Compound, Space group, Functional, Remark, Formation energy per atom [eV per atom]
MgAg4As2, R-3m, MS-PBEl, doubtful: it includes the strain energy of another functional's geometry, -0.08